Simulation summary

r2SCAN gives orthorhombic ZrTiNb (I2_12_12_1) a N_4d(E_F) of Zr in states/(eV·Zr atom) of 1.81, a N_3d(E_F) of Ti in states/(eV·Ti atom) of 1.49 and a N_4d(E_F) of Nb in states/(eV·Nb atom) of 1.02.
r²SCAN+rVV10 predicts that tetragonal Sr2RhN (P4/mmm) has a N_4d(E_F) of Sr in states/(eV·Sr atom) of 0.48, a N_4d(E_F) of Rh in states/(eV·Rh atom) of 0.39 and a N_2p(E_F) of N in states/(eV·N atom) of 0.20.